First-principles data

| Compound | System | Theory | Remark | Isotropic ²⁷Al hyperfine coupling a [MHz] | Axial ²⁷Al hyperfine coupling b (A∥ = a + 2b) [MHz] |
|---|---|---|---|---|---|
| alpha-Al2O3 | Al-site Ge, charge 0, spin 1/2, about C3 symmetry, nucleus: Al with 6 O at 1.85 to 1.97 Å, 3.59 Å from the atom with the most spin, mean of 3 alike | PBEsol on HSE06 geometries | this charge is never the stable one; the isotropic part lacks core polarization | 7.41 | 0.57 |